DFT results

* aqueous conversion of [VO2(C2O4)(H2O)]⁻ (distorted trigonal bipyramidal, singlet, ligand bound by 2 carboxyl O) to [VO2(C2O4)(H2O)2]⁻ (octahedral, singlet, ligand bound by 2 carboxyl O), balanced by liquid water; ligand, in any protonation state: oxalate: ωB97M-V/SMD//B3LYP-D4 with no outer waters (remark: not checked against measurements) standard Gibbs energy difference (products − reactants) at 25 °C 19.5 kJ mol⁻¹
* aqueous conversion of [Co(SO4)(OH)(H2O)4]⁻ (octahedral, quartet, ligand bound by 1 sulfuryl O) to [Co(SO4)(OH)(H2O)3]⁻ (trigonal bipyramidal, quartet, ligand bound by 1 sulfuryl O), balanced by liquid water; ligand, in any protonation state: sulfate: r²SCAN-D4/SMD//B3LYP-D4 with no outer waters (remark: not checked against measurements) standard Gibbs energy difference (products − reactants) at 25 °C 2.8 kJ mol⁻¹
* aqueous conversion of [MoO2(C2H2O4)(C2O4)(OH)]⁻ (distorted octahedral, singlet, ligand bound by 3 carboxyl O, protonated at carboxyl O ×2) to [MoO2(C2HO4)(C2O4)]⁻ (octahedral, singlet, ligand bound by 4 carboxyl O, protonated at carboxyl O), balanced by liquid water; ligand, in any protonation state: oxalate: PBE0-D3(BJ)/SMD//B3LYP-D4 with no outer waters (remark: not checked against measurements) standard Gibbs energy difference (products − reactants) at 25 °C -17.0 kJ mol⁻¹
* aqueous conversion of [Cu(HO2)(OH)(H2O)3] (square pyramidal, doublet, ligand bound by 1 O, protonated at O) to [Cu(O2)(H2O)] (linear, doublet, ligand bound by 1 O), balanced by liquid water; ligand, in any protonation state: peroxide: PBE0-D3(BJ)/SMD//B3LYP-D4 with no outer waters (remark: not checked against measurements) standard Gibbs energy difference (products − reactants) at 25 °C -1.9 kJ mol⁻¹